DFT results

Compound & Space group & Method & Remark & Highest-frequency Γ mode without LO–TO splitting [1/cm] \\
\hline
Li2TiO3 & R-3c & hybrid DFT (HSE06) & without LO-TO splitting & 769 \\
cubic Hf3O8Sn & P-43m & DFT (PBEsol) & without LO-TO splitting & 709 \\